Simulation summary

Ge-site P (PGe) (site 3 of 10) in Ge10Si5C [Pm, No. 6] (substitution level 1/20) was studied in PBEsol, where its ΔE_sub equals -0.14 eV.